Computed values

Calculations on the reaction P-O + HBr → P-Br + H-O of one molecule with one P-O bond in BPSG with an atomic ratio B:P:Si = 3:2:14 (modeled as Si28B6P4O75) (at a single 1.58 Å bond chosen to give a low transition state and a low product, with the attacked P bonded to 4 O and the departing O bonded to 1 P and 1 Si at 137° to the bond) with transition-state theory on r2SCAN+rVV10 (remark: not checked against measurements; the glass is a bond-switching model; other bonds change too; the highest of 2 saddles; a higher saddle may lie on the way; no tunnelling or back reaction) yield a log10 of the attempt frequency in s⁻¹ at 25 °C, including the zero-point energy factor of 11.3, a log10 of the attempt frequency in s⁻¹ at 400 °C, including the zero-point energy factor of 11.8 and a log10 of the attempt frequency in s⁻¹ at 900 °C, including the zero-point energy factor of 12.0.